formula  symmetry  functional  phonon energy at 50% accumulation of the 77 K electrical resistivity [meV]
Pt2SnSi2  P63/mmc  PBEsol + SOC  9.5
V5SiB2  I4/mcm  r2SCAN meta-GGA  28
Sm3Ga  Pm-3m  r2SCAN meta-GGA  6.7
CaNi2P2  I4/mmm  r2SCAN meta-GGA  16
FeSi-type ZrSb  -  PBEsol + SOC  15
Co2PdTe4  Fd-3m  PBEsol + SOC  11
CsCl-type TaW  -  r2SCAN meta-GGA  18
SrAuAl  P213  r2SCAN meta-GGA  7.1
TmPt2Sn  P63/mmc  r2SCAN meta-GGA  11
IrGe  Pnma  r2SCAN meta-GGA  7.3
Ni2HfGa  Fm-3m  r2SCAN meta-GGA  6.7
Sc3Ge2S  Immm  r2SCAN meta-GGA  14
ThOs2Si2  I4/mmm  r2SCAN meta-GGA  11
YNi2GaSi  P4/nmm  r2SCAN meta-GGA  14
Ba2PtIrN2  Pmmm  r2SCAN meta-GGA  12
Sc2MgIr4Ga  P4/mmm  r2SCAN meta-GGA  13
YIr3B2  P6/mmm  r2SCAN meta-GGA  6.6
AuBe5-type ZrCu5  -  r2SCAN meta-GGA  14
NdAg2Si2  I4/mmm  r2SCAN meta-GGA  13
BaAuGe3  I4mm  PBEsol + SOC  11
YNi2Al3  P6/mmm  r2SCAN meta-GGA  17
LaRhAl4Si2  P4/mmm  r2SCAN meta-GGA  13
InNbS2  P-6m2  r2SCAN meta-GGA  4.4
Ho4PdGa12  Im-3m  r2SCAN meta-GGA  12